DFT results

Task: estimate the r2SCAN result for an In atom (bonded to 5 O; 3.88 Å from the defect) at an O vacancy holding one H (charge +1; as H on metal; the missing O was bonded to 2 In and 2 Zn; nearest metals Zn at 1.9 Å, In at 2.1 Å, Zn at 2.6 Å, In at 3.0 Å and In at 3.6 Å) in amorphous In-Zn-O with In:Zn = 1:1 (remark: not checked against measurements; a learned potential made the glass; without the cell's charged background, about 0.2 eV higher per unit of positive charge; with the core hole its sign may differ).
Answer: In 1s BE shift (initial state only) vs. mean In BE of the defect-free film -0.20 eV and In 1s binding energy shift in the initial-state approximation, relative to the same atom without the defect -0.03 eV

Q: What does r2SCAN give for an In atom (bonded to 6 O; 3.47 Å from the defect) at interstitial H (charge -1; as H on metal; nearest metals Zn at 1.6 Å, In at 1.9 Å, In at 3.0 Å, In at 3.4 Å and In at 3.5 Å) in amorphous In-Ga-Zn oxide (In:Ga:Zn = 3:1:1) (remark: not checked against measurements; a learned potential made the glass; usually not the lowest form at this charge; without the cell's charged background, about 0.2 eV higher per unit of positive charge; with the core hole its sign may differ)?
A: The In 1s BE shift (initial state only) vs. mean In BE of the defect-free film is -0.05 eV and the In 1s binding energy shift in the initial-state approximation, relative to the same atom without the defect is 0.04 eV.

Task: estimate the r2SCAN result for an In atom (bonded to 5 O; to 6 O without the defect; 3.13 Å from the defect) at an O vacancy holding two H (charge +2; as one H on metal and a hydroxyl; the missing O was bonded to 4 In; nearest metals In at 2.2 Å, In at 2.2 Å, In at 2.2 Å, In at 2.7 Å and In at 3.8 Å) in amorphous In-Ga-O with In:Ga = 3:1 (remark: not checked against measurements; a learned potential made the glass; without the cell's charged background, about 0.2 eV higher per unit of positive charge; with the core hole its sign may differ).
Answer: In 1s BE shift (initial state only) vs. mean In BE of the defect-free film 0.43 eV and In 1s binding energy shift in the initial-state approximation, relative to the same atom without the defect 0.34 eV

Task: estimate the r2SCAN result for an In atom (bonded to 4 O and 1 H; to 5 O without the defect; 2.22 Å from the defect) at an O vacancy holding two H (charge +2; as one H on metal and a hydroxyl; the missing O was bonded to 2 In and 2 Ga; nearest metals Ga at 2.0 Å, In at 2.3 Å, Ga at 2.3 Å, In at 3.0 Å and In at 3.3 Å) in amorphous In-Ga-O with In:Ga = 1:1 (remark: not checked against measurements; a learned potential made the glass; without the cell's charged background, about 0.2 eV higher per unit of positive charge; with the core hole its sign may differ).
Answer: In 1s BE shift (initial state only) vs. mean In BE of the defect-free film 0.85 eV and In 1s binding energy shift in the initial-state approximation, relative to the same atom without the defect 0.48 eV

Q: What does r2SCAN give for an In atom (bonded to 5 O; 3.41 Å from the defect) at an O vacancy (charge +2; the missing O was bonded to 3 In; nearest metals In at 2.2 Å, In at 2.4 Å, In at 2.7 Å, Zn at 2.9 Å and In at 3.4 Å) in amorphous In-Zn-O with In:Zn = 5:1 (remark: not checked against measurements; a learned potential made the glass; without the cell's charged background, about 0.2 eV higher per unit of positive charge; with the core hole its sign may differ)?
A: The In 1s BE shift (initial state only) vs. mean In BE of the defect-free film is 0.33 eV and the In 1s binding energy shift in the initial-state approximation, relative to the same atom without the defect is 0.06 eV.

Task: estimate the r2SCAN result for an In atom (bonded to 6 O; 3.20 Å from the defect) at an O vacancy with one H 2.9 Å away (charge -1; as H on metal; the missing O was bonded to 4 Zn; the metals nearest to the vacant site are Zn at 1.5 Å, Zn at 1.6 Å, Zn at 1.8 Å, Zn at 2.3 Å and Zn at 3.2 Å) in amorphous In-Zn-O with In:Zn = 1:2 (remark: not checked against measurements; a learned potential made the glass; it may ionize in a larger cell; metals trap two of the electrons, and in HSE06 such forms are almost never as stable as charge +1; without the cell's charged background, about 0.2 eV higher per unit of positive charge; with the core hole its sign may differ).
Answer: In 1s BE shift (initial state only) vs. mean In BE of the defect-free film -0.05 eV and In 1s binding energy shift in the initial-state approximation, relative to the same atom without the defect -0.02 eV

Q: What does r2SCAN give for an In atom (bonded to 5 O; 3.72 Å from the defect) at an O vacancy holding one H (charge +1; as H on metal; the missing O was bonded to 3 In; nearest metals In at 2.1 Å, In at 2.2 Å, In at 2.2 Å, In at 3.0 Å and In at 3.5 Å) in amorphous indium gallium zinc oxide with an atomic ratio of In:Ga:Zn = 4:1:1 (remark: not checked against measurements; a learned potential made the glass; without the cell's charged background, about 0.2 eV higher per unit of positive charge; with the core hole its sign may differ)?
A: The In 1s BE shift (initial state only) vs. mean In BE of the defect-free film is 0.29 eV and the In 1s binding energy shift in the initial-state approximation, relative to the same atom without the defect is 0.10 eV.

Task: estimate the r2SCAN result for an In atom (bonded to 6 O; to 5 O without the defect; 3.65 Å from the defect) at an O vacancy holding one H (charge -1; as H on metal; the missing O was bonded to 1 In and 2 Ga; nearest metals Ga at 1.8 Å, In at 2.1 Å, Ga at 2.4 Å, In at 3.0 Å and Ga at 3.6 Å) in amorphous In-Ga-O with In:Ga = 1:2 (remark: not checked against measurements; a learned potential made the glass; it may ionize in a larger cell; metals trap two of the electrons, and in HSE06 such forms are almost never as stable as charge +1; without the cell's charged background, about 0.2 eV higher per unit of positive charge; with the core hole its sign may differ).
Answer: In 1s BE shift (initial state only) vs. mean In BE of the defect-free film -0.13 eV and In 1s binding energy shift in the initial-state approximation, relative to the same atom without the defect -0.06 eV

Task: estimate the r2SCAN result for an In atom (bonded to 5 O; 3.38 Å from the defect) at interstitial H (charge +1; as a hydroxyl; nearest metals In at 2.6 Å, Ga at 2.7 Å, In at 2.7 Å, In at 3.3 Å and In at 3.4 Å) in amorphous indium gallium zinc oxide with an atomic ratio of In:Ga:Zn = 10:1:1 (remark: not checked against measurements; a learned potential made the glass; includes a lasting rearrangement of the glass; without the cell's charged background, about 0.2 eV higher per unit of positive charge; with the core hole its sign may differ).
Answer: In 1s BE shift (initial state only) vs. mean In BE of the defect-free film -0.11 eV and In 1s binding energy shift in the initial-state approximation, relative to the same atom without the defect 0.02 eV

Task: estimate the r2SCAN result for an In atom (bonded to 5 O; 3.71 Å from the defect) at an O vacancy holding one H (charge -1; as H on metal; the missing O was bonded to 2 In and 2 Zn; nearest metals In at 1.6 Å, In at 2.0 Å, Zn at 2.1 Å, Zn at 3.2 Å and Zn at 3.5 Å) in amorphous In-Ga-Zn oxide (In:Ga:Zn = 5:1:3) (remark: not checked against measurements; a learned potential made the glass; metals trap two of the electrons, and in HSE06 such forms are almost never as stable as charge +1; without the cell's charged background, about 0.2 eV higher per unit of positive charge; with the core hole its sign may differ).
Answer: In 1s BE shift (initial state only) vs. mean In BE of the defect-free film 0.25 eV and In 1s binding energy shift in the initial-state approximation, relative to the same atom without the defect 0.19 eV

Q: What does r2SCAN give for an In atom (bonded to 6 O; 3.63 Å from the defect) at an O vacancy with one H 2.6 Å away (charge -1; as H on metal; the missing O was bonded to 3 In and 1 Ga; the metals nearest to the vacant site are In at 1.7 Å, Ga at 2.2 Å, In at 2.2 Å, Ga at 2.5 Å and Ga at 3.5 Å) in amorphous In-Ga oxide (In:Ga = 2:1) (remark: not checked against measurements; a learned potential made the glass; metals trap two of the electrons, and in HSE06 such forms are almost never as stable as charge +1; without the cell's charged background, about 0.2 eV higher per unit of positive charge; with the core hole its sign may differ)?
A: The In 1s BE shift (initial state only) vs. mean In BE of the defect-free film is -0.14 eV and the In 1s binding energy shift in the initial-state approximation, relative to the same atom without the defect is -0.36 eV.

Q: What does r2SCAN give for an In atom (bonded to 5 O; 3.66 Å from the defect) at interstitial H (charge +1; as a hydroxyl; nearest metals Zn at 2.4 Å, Zn at 2.4 Å, Zn at 2.5 Å, Zn at 2.5 Å and In at 3.0 Å) in amorphous In-Zn-O with In:Zn = 1:3 (remark: not checked against measurements; a learned potential made the glass; includes a lasting rearrangement of the glass; without the cell's charged background, about 0.2 eV higher per unit of positive charge; with the core hole its sign may differ)?
A: The In 1s BE shift (initial state only) vs. mean In BE of the defect-free film is -0.01 eV and the In 1s binding energy shift in the initial-state approximation, relative to the same atom without the defect is -0.23 eV.

Q: What does r2SCAN give for an In atom (bonded to 5 O; to 6 O without the defect; 2.83 Å from the defect) at an O vacancy with one H 3.4 Å away (charge -1; as H on metal; the missing O was bonded to 2 In, 1 Ga and 1 Zn; the metals nearest to the vacant site are In at 1.5 Å, In at 1.8 Å, In at 2.6 Å, In at 2.8 Å and Ga at 3.4 Å) in amorphous indium gallium zinc oxide with an atomic ratio of In:Ga:Zn = 2:3:1 (remark: not checked against measurements; a learned potential made the glass; metals trap two of the electrons, and in HSE06 such forms are almost never as stable as charge +1; without the cell's charged background, about 0.2 eV higher per unit of positive charge; with the core hole its sign may differ)?
A: The In 1s BE shift (initial state only) vs. mean In BE of the defect-free film is 0.12 eV and the In 1s binding energy shift in the initial-state approximation, relative to the same atom without the defect is 0.23 eV.

Task: estimate the r2SCAN result for an In atom (bonded to 5 O and 1 H; to 6 O without the defect; 1.99 Å from the defect) at an O vacancy holding one H (charge +1; as H on metal; the missing O was bonded to 4 In; nearest metals In at 1.9 Å, In at 2.1 Å, In at 2.4 Å, In at 2.6 Å and In at 3.3 Å) in amorphous In-Zn-O with In:Zn = 2:1 (remark: not checked against measurements; a learned potential made the glass; without the cell's charged background, about 0.2 eV higher per unit of positive charge; with the core hole its sign may differ).
Answer: In 1s BE shift (initial state only) vs. mean In BE of the defect-free film -0.29 eV and In 1s binding energy shift in the initial-state approximation, relative to the same atom without the defect 0.47 eV

Q: What does r2SCAN give for an In atom (bonded to 5 O; 3.82 Å from the defect) at interstitial H (charge -1; as H on metal; nearest metals In at 1.8 Å, In at 2.0 Å, Ga at 2.8 Å, Ga at 2.8 Å and In at 3.2 Å) in amorphous In-Ga-O with In:Ga = 1:5 (remark: not checked against measurements; a learned potential made the glass; usually not the lowest form at this charge; includes a lasting rearrangement of the glass; without the cell's charged background, about 0.2 eV higher per unit of positive charge; with the core hole its sign may differ)?
A: The In 1s BE shift (initial state only) vs. mean In BE of the defect-free film is 0.34 eV and the In 1s binding energy shift in the initial-state approximation, relative to the same atom without the defect is -0.07 eV.

Task: estimate the r2SCAN result for an In atom (bonded to 5 O; 3.33 Å from the defect) at interstitial H (charge -1; as H on metal; nearest metals Ga at 1.7 Å, Ga at 1.9 Å, Ga at 2.8 Å, Ga at 2.9 Å and In at 3.3 Å) in amorphous indium gallium zinc oxide with an atomic ratio of In:Ga:Zn = 3:2:1 (remark: not checked against measurements; a learned potential made the glass; usually not the lowest form at this charge; without the cell's charged background, about 0.2 eV higher per unit of positive charge; with the core hole its sign may differ).
Answer: In 1s BE shift (initial state only) vs. mean In BE of the defect-free film -0.04 eV and In 1s binding energy shift in the initial-state approximation, relative to the same atom without the defect -0.03 eV